{"formula": "CoKO2", "sg": "I-42d", "case": "double counting: following, kelvin: 600", "xc": "PBEsol+DMFT at 600 K, paramagnetic", "DMFT gap in the paramagnetic phase [eV]": 2.0, "maximum single-axis long-lived local moment of the paramagnetic phase from DMFT [μB]": 3.6, "maximum DMFT instantaneous local moment √⟨m_z²⟩ [μB]": 3.68}
{"formula": "Mn2Li4P3", "sg": "Imm2", "case": "double counting: fixed, kelvin: 600", "xc": "PBEsol+DMFT at 600 K with a fixed double counting, paramagnetic", "DMFT gap in the paramagnetic phase [eV]": 0.0, "maximum single-axis long-lived local moment of the paramagnetic phase from DMFT [μB]": 3.7, "maximum DMFT instantaneous local moment √⟨m_z²⟩ [μB]": 3.88}
{"formula": "Co2TaGa", "sg": "Fm-3m", "case": "double counting: fixed, kelvin: 600", "xc": "PBEsol+DMFT at 600 K with a fixed double counting, paramagnetic", "DMFT gap in the paramagnetic phase [eV]": 0.0, "DMFT quasiparticle mass enhancement m*/mb": 1.9, "γ_DMFT per f.u. [mJ/(mol K²)]": 21.8, "maximum single-axis long-lived local moment of the paramagnetic phase from DMFT [μB]": 0.5, "maximum DMFT instantaneous local moment √⟨m_z²⟩ [μB]": 1.46}
{"formula": "Ca2Mn5Al3", "sg": "I4/mmm", "case": "double counting: fixed, kelvin: 600", "xc": "PBEsol+DMFT at 600 K with a fixed double counting, paramagnetic", "DMFT gap in the paramagnetic phase [eV]": 0.0, "maximum single-axis long-lived local moment of the paramagnetic phase from DMFT [μB]": 3.4, "maximum DMFT instantaneous local moment √⟨m_z²⟩ [μB]": 3.55}
{"formula": "LiRuO3", "sg": "R3c", "case": "double counting: following, kelvin: 600", "xc": "PBEsol+DMFT at 600 K, paramagnetic", "DMFT gap in the paramagnetic phase [eV]": 0.0, "DMFT quasiparticle mass enhancement m*/mb": 2.0, "γ_DMFT per f.u. [mJ/(mol K²)]": 17.3, "maximum single-axis long-lived local moment of the paramagnetic phase from DMFT [μB]": 0.9, "maximum DMFT instantaneous local moment √⟨m_z²⟩ [μB]": 1.89}
{"formula": "VO", "sg": "Cmcm", "case": "double counting: following, kelvin: 600", "xc": "PBEsol+DMFT at 600 K, paramagnetic", "DMFT gap in the paramagnetic phase [eV]": 1.2, "maximum single-axis long-lived local moment of the paramagnetic phase from DMFT [μB]": 2.8, "maximum DMFT instantaneous local moment √⟨m_z²⟩ [μB]": 2.88}
{"formula": "TiCo2Pd", "sg": "P4/mmm", "case": "kelvin: 600", "xc": "PBEsol+DMFT at 600 K, paramagnetic", "DMFT gap in the paramagnetic phase [eV]": 0.0}
{"formula": "MnCa3SrO5", "sg": "P21/m", "case": "double counting: following, kelvin: 600", "xc": "PBEsol+DMFT at 600 K, paramagnetic", "DMFT gap in the paramagnetic phase [eV]": 4.5, "maximum single-axis long-lived local moment of the paramagnetic phase from DMFT [μB]": 4.9, "maximum DMFT instantaneous local moment √⟨m_z²⟩ [μB]": 4.88}
{"formula": "MnVSi", "sg": "Pnma", "case": "double counting: fixed, kelvin: 600", "xc": "PBEsol+DMFT at 600 K with a fixed double counting, paramagnetic", "DMFT gap in the paramagnetic phase [eV]": 0.0, "maximum single-axis long-lived local moment of the paramagnetic phase from DMFT [μB]": 1.6, "maximum DMFT instantaneous local moment √⟨m_z²⟩ [μB]": 2.42}
{"formula": "B2 RhFe", "sg": "Pm-3m", "case": "double counting: fixed, kelvin: 600", "xc": "PBEsol+DMFT at 600 K with a fixed double counting, paramagnetic", "DMFT gap in the paramagnetic phase [eV]": 0.0, "maximum single-axis long-lived local moment of the paramagnetic phase from DMFT [μB]": 2.8, "maximum DMFT instantaneous local moment √⟨m_z²⟩ [μB]": 2.98}
{"formula": "CsVF3", "sg": "P63/mmc", "case": "double counting: following, kelvin: 600", "xc": "PBEsol+DMFT at 600 K, paramagnetic", "DMFT gap in the paramagnetic phase [eV]": 3.9, "maximum single-axis long-lived local moment of the paramagnetic phase from DMFT [μB]": 2.9, "maximum DMFT instantaneous local moment √⟨m_z²⟩ [μB]": 2.98}
{"formula": "CoNa2O3", "sg": "C2/m", "case": "double counting: following, kelvin: 600", "xc": "PBEsol+DMFT at 600 K, paramagnetic", "DMFT gap in the paramagnetic phase [eV]": 0.0, "DMFT quasiparticle mass enhancement m*/mb": 3.3, "γ_DMFT per f.u. [mJ/(mol K²)]": 39.9, "maximum single-axis long-lived local moment of the paramagnetic phase from DMFT [μB]": 0.9, "maximum DMFT instantaneous local moment √⟨m_z²⟩ [μB]": 1.57}
{"formula": "Fe4LuP2", "sg": "P42/mnm", "case": "double counting: fixed, kelvin: 600", "xc": "PBEsol+DMFT at 600 K with a fixed double counting, paramagnetic", "DMFT gap in the paramagnetic phase [eV]": 0.0, "DMFT quasiparticle mass enhancement m*/mb": 2.3, "γ_DMFT per f.u. [mJ/(mol K²)]": 65.9, "maximum single-axis long-lived local moment of the paramagnetic phase from DMFT [μB]": 1.0, "maximum DMFT instantaneous local moment √⟨m_z²⟩ [μB]": 2.03}
{"formula": "Au2PtMn6", "sg": "I4/mmm", "case": "double counting: fixed, kelvin: 600", "xc": "PBEsol+DMFT at 600 K with a fixed double counting, paramagnetic", "DMFT gap in the paramagnetic phase [eV]": 0.0, "maximum single-axis long-lived local moment of the paramagnetic phase from DMFT [μB]": 3.7, "maximum DMFT instantaneous local moment √⟨m_z²⟩ [μB]": 3.87}
{"formula": "AcMn2LaO6", "sg": "R32", "case": "double counting: following, kelvin: 600", "xc": "PBEsol+DMFT at 600 K, paramagnetic", "DMFT gap in the paramagnetic phase [eV]": 0.0, "maximum single-axis long-lived local moment of the paramagnetic phase from DMFT [μB]": 3.9, "maximum DMFT instantaneous local moment √⟨m_z²⟩ [μB]": 4.00}
{"formula": "manganosite (MnO)", "case": "u: 8.0, double counting: following, kelvin: 600", "measured": "MnO (Fm-3m): band gap 3.7 eV", "xc": "PBEsol+DMFT at 600 K with U = 8 eV, paramagnetic", "DMFT gap in the paramagnetic phase [eV]": 3.3, "maximum single-axis long-lived local moment of the paramagnetic phase from DMFT [μB]": 4.9, "maximum DMFT instantaneous local moment √⟨m_z²⟩ [μB]": 4.88}
{"formula": "TcReCa2O6", "sg": "P21/c", "case": "double counting: following, kelvin: 600", "xc": "PBEsol+DMFT at 600 K, paramagnetic", "DMFT gap in the paramagnetic phase [eV]": 0.0, "DMFT quasiparticle mass enhancement m*/mb": 2.2, "γ_DMFT per f.u. [mJ/(mol K²)]": 20.5, "maximum single-axis long-lived local moment of the paramagnetic phase from DMFT [μB]": 1.3, "maximum DMFT instantaneous local moment √⟨m_z²⟩ [μB]": 2.07}
{"formula": "SmMnCoSi2", "sg": "I-4m2", "case": "double counting: fixed, kelvin: 600", "xc": "PBEsol+DMFT at 600 K with a fixed double counting, paramagnetic", "remark": "4f levels left out; 4f moments left out", "DMFT gap in the paramagnetic phase [eV]": 0.0, "long-time local moment from DMFT [μB]": 2.3, "equal-time local moment from DMFT [μB]": 2.82}
{"formula": "Heusler GaNbCo2", "case": "j: 0.44, double counting: fixed, kelvin: 600", "xc": "PBEsol+DMFT at 600 K with J = 0.44 eV and a fixed double counting, paramagnetic", "DMFT gap in the paramagnetic phase [eV]": 0.0, "DMFT quasiparticle mass enhancement m*/mb": 1.6, "γ_DMFT per f.u. [mJ/(mol K²)]": 20.9, "maximum single-axis long-lived local moment of the paramagnetic phase from DMFT [μB]": 0.4, "maximum DMFT instantaneous local moment √⟨m_z²⟩ [μB]": 1.68}
{"formula": "Co8NaS8", "sg": "Fm-3m", "case": "double counting: fixed, kelvin: 600", "xc": "PBEsol+DMFT at 600 K with a fixed double counting, paramagnetic", "DMFT gap in the paramagnetic phase [eV]": 0.0, "DMFT quasiparticle mass enhancement m*/mb": 1.9, "γ_DMFT per f.u. [mJ/(mol K²)]": 54.9, "maximum single-axis long-lived local moment of the paramagnetic phase from DMFT [μB]": 0.6, "maximum DMFT instantaneous local moment √⟨m_z²⟩ [μB]": 1.68}
{"formula": "Co4BaS4", "sg": "I4/m", "case": "double counting: fixed, kelvin: 600", "xc": "PBEsol+DMFT at 600 K with a fixed double counting, paramagnetic", "DMFT gap in the paramagnetic phase [eV]": 0.0, "DMFT quasiparticle mass enhancement m*/mb": 1.8, "γ_DMFT per f.u. [mJ/(mol K²)]": 49.5, "maximum single-axis long-lived local moment of the paramagnetic phase from DMFT [μB]": 0.5, "maximum DMFT instantaneous local moment √⟨m_z²⟩ [μB]": 1.57}
{"formula": "Pt3PdCo10V2", "sg": "Pmm2", "case": "double counting: fixed, kelvin: 600", "xc": "PBEsol+DMFT at 600 K with a fixed double counting, paramagnetic", "DMFT gap in the paramagnetic phase [eV]": 0.0, "DMFT quasiparticle mass enhancement m*/mb": 2.1, "γ_DMFT per f.u. [mJ/(mol K²)]": 188.7, "maximum single-axis long-lived local moment of the paramagnetic phase from DMFT [μB]": 1.1, "maximum DMFT instantaneous local moment √⟨m_z²⟩ [μB]": 1.89}
{"formula": "B2 NiMn", "sg": "Pm-3m", "case": "double counting: fixed, kelvin: 1200", "measured": "NiMn (L1_0, P4/mmm): band gap 0 eV (a metal, no gap)", "xc": "PBEsol+DMFT at 1200 K with a fixed double counting, paramagnetic", "DMFT gap in the paramagnetic phase [eV]": 0.0, "maximum single-axis long-lived local moment of the paramagnetic phase from DMFT [μB]": 3.6, "maximum DMFT instantaneous local moment √⟨m_z²⟩ [μB]": 3.73}
{"formula": "Be2NiCo2", "sg": "I4/mmm", "case": "double counting: fixed, kelvin: 600", "xc": "PBEsol+DMFT at 600 K with a fixed double counting, paramagnetic", "DMFT gap in the paramagnetic phase [eV]": 0.0, "DMFT quasiparticle mass enhancement m*/mb": 1.8, "γ_DMFT per f.u. [mJ/(mol K²)]": 26.9, "maximum single-axis long-lived local moment of the paramagnetic phase from DMFT [μB]": 0.5, "maximum DMFT instantaneous local moment √⟨m_z²⟩ [μB]": 1.46}